1. D022 TiAl₃: PET-OMAD-S (machine-learned potential) formation energy -0.41 eV per atom; vs experimental value: formation enthalpy = -34 kcal/mol